First-principles data

crystal & symmetry & case & method & HSE06 conduction-band effective mass in the light-mass direction [m₀] & HSE06 electron effective mass along the heaviest direction [m₀] & assured electron density-of-states effective mass (HSE06) [m₀] & electron Fermi-surface complexity factor calculated with the HSE06 hybrid functional & assured n-type complexity factor calculated with the HSE06 hybrid functional & smallest HSE06-calculated vertical energy difference between the electron band and the next band near the CB edge [eV] \\
\hline
AlGeTe$_3$ & No. 148 & carriers: electrons & HSE06 & 0.26 & 0.75 & 0.28 & 6.8 & 1.5 & 0.12 \\
Zn8TeSe7 & P-4m2 & carriers: electrons & HSE06 & 0.14 & 0.14 & 0.14 & 0.9 & 0.9 & 1.29 \\